| Crystal | Symmetry | System | Method | Remark | Result |
|---|---|---|---|---|---|
| orthorhombic Ba$_2$Bi$_3$ | Immm, no. 71 | +2% biaxial strain in the (001) plane | MACE-MPA-0 (machine-learned potential) | without LO-TO splitting | highest-frequency Γ mode without LO–TO splitting 91 cm-1 |
| monoclinic tin(II) bromide | C2/m, no. 12 | - | rVV10 | - | lowest zone-center optical phonon frequency (negative if imaginary) 24.50 cm-1 |